Calculated properties

CH2OH adsorbed on the Rh(111) surface precovered with 6.0 × 10^14 CO/cm², 1.01 nm² of surface per periodic cell by rev-vdW-DF2 -> shortest bond from adsorbate C to surface Rh 2.09 Å, shortest bond from adsorbate O to surface Rh 2.20 Å, C-H bond length within the adsorbate 1.10 Å, C-O bond length within the adsorbate 1.45 Å, O-H bond length within the adsorbate 0.99 Å
calcium- and germanium-codoped wurtzite GaN, with 25% and 25% of cation sites occupied, respectively, fully relaxed, single Ga24Ca12Ge12N48 SQS, single domain by DFT-LDA (remark: not checked against measurements) -> piezoelectric constant e33 1.17 C/m², piezoelectric constant e31 -0.48 C/m², piezoelectric constant e15 -0.28 C/m², piezoelectric constant e31,f of a clamped film -1.00 C/m²
paired Y_Zr and V_O at the 180° DW on (010) in o-ZrO2 (Pca2_1), tetragonal distortion in phase across the boundary, polar layers not offset, net charge +1, pair at nonpolar parent coordinates (0, 0, 0) and (-0.25, -0.25, -0.25), O site of coordination number 3, 54 Å² of boundary per pair by HSE06 on r2SCAN+rVV10 geometries (remark: not checked against measurements; the defect's form is only metastable; the wall slides freely from some places; uncorrected for its images' field, which can attract the wall) -> binding energy to the wall (positive if they attract) 1.087 eV
gas-phase reaction PtF4 → PtF3 + F by a collision-limit estimate on PBE0-D3(BJ) (remark: not checked against measurements; spin-orbit coupling is treated only roughly) -> log10 of an upper bound on the high-pressure rate constant in s⁻¹ (200 °C) -13.9, log10 of an upper bound on the high-pressure rate constant in s⁻¹ (300 °C) -8.4, log10 of an upper bound on the high-pressure rate constant in s⁻¹ (400 °C) -4.6